DFT results

compound & system & theory & remark & result \\
\hline
InGaZnO$_{4}$ with an amorphous structure & O atom (bonded to 1 In and 2 Zn; 1.57 Å from the defect) at interstitial H (charge +1; as a hydroxyl; nearest metals Zn at 2.3 Å, Zn at 2.3 Å, Zn at 2.6 Å, Zn at 2.6 Å and In at 2.8 Å) & r2SCAN meta-GGA & not checked against measurements; a learned potential made the glass; without the cell's charged background, about 0.2 eV higher per unit of positive charge; with the core hole its sign may differ & initial-state O 1s binding-energy shift (relative to its element's mean in the defect-free film) 0.10 eV; initial-state O 1s binding-energy shift (relative to the same atom without the defect) 0.41 eV \\
non-crystalline SiO$_{2}$ carrying 4.1 OH per nm² of surface & W atom (in C8H18N2W; bonded to 2 N, and to 2 O of the surface) of the adsorbed product of the step O-H* + O-W(NtBu)2(NMe2)* → (O)2W(NtBu)2* + HNMe2 (earlier: W(NtBu)2(NMe2)2 binds at O-H and loses NMe2 as HNMe2), adsorption density 0.69 nm⁻² & r2SCAN+rVV10 & one small patch, and a learned potential made the glass; the surface is metastable, as it has a lower form; the product may have lower forms & shortest bond length W-N 1.74 Å; longest bond length W-N 1.75 Å; shortest bond length W-O (to the surface) 1.95 Å; longest bond length W-O (to the surface) 1.96 Å; height above the adsorbate-free surface's top heavy atom 0.0 Å \\